Computed values

At the ωB97M-V//ωB97X-D3(BJ) level, the gas-phase dissociation Ru(PhEt)(cod)⁺ → Ru(PhEt) + cod⁺ (PhEt: ethylbenzene, cod: 1,5-cyclooctadiene) (remark: not checked against measurements; the double hybrid and the other functionals disagree) shows an E$_{diss}$ at 0 K of 6.15 eV.
According to r2SCAN+rVV10//rev-vdW-DF2, the reaction cyclo[CCCH(O)CHCHCH]* → CHCHCHCCCHO* on Ir(211) (remark: not checked against measurements) has a ΔE of reaction with adsorbates at infinite separation of -0.30 eV.
At the LAK level, TiPdGe (P$\bar{6}$2m, hexagonal) (r2SCAN structure) shows a ρ₀λ product along a (constant mean free path approximation) of 65.2 ×10⁻¹⁶ Ω m², a ρλ along the c axis at constant λ of 42.9 ×10⁻¹⁶ Ω m² and a resistivity × mean free path (constant MFP, based on direction-averaged conductivity) of 55.6 ×10⁻¹⁶ Ω m².
At the r2SCAN-D4//ωB97X-D3(BJ) level, Cl atom loss from gaseous PFCl$_2$ to form PFCl (remark: not checked against measurements) shows a bond dissociation energy at 0 K of 3.45 eV.
At the r2SCAN+rVV10 level, zinc blende GaN with Nd on 8.33% of the cation sites (stress-free, one quasi-random Ga44Nd4N48 cell) shows an effective coordination number of gallium of 4.0, a mean bond distance of Ga to its bonded neighbours of 1.954 Å, an effective coordination number of neodymium of 4.0, a mean bond distance of Nd to its bonded neighbours of 2.281 Å, an effective coordination number of nitrogen of 3.8 and a mean bond distance of N to its bonded neighbours of 1.961 Å.
At the HSE06 level, IrPdB (Fdd2, orthorhombic) (r2SCAN structure, axes c < a < b) shows a mean Fermi velocity v$_F$ of 4.66 ×10⁵ m/s.
At the rev-vdW-DF2//r2SCAN+rVV10 level, SiCl$_4$/Ge(111):Cl, with each top-layer Ge bonded to a single Cl (coverage 0.80 per nm², intact) (remark: not checked against measurements) shows an E$_{slab}$+ads − E$_{slab}$ − E$_{ads}$,free of -0.27 eV.
According to r2SCAN+rVV10, HF adsorbed on β-Si3N4(0001) with 6.0 OH and 6.0 NH per nm² (coverage 0.67 per nm², intact) (remark: the surface is metastable, as it has a lower form) has a net atoms-in-molecules (Bader) charge on the adsorbate of -0.04 e and an adsorbate-induced shift of the vacuum level of 0.11 eV.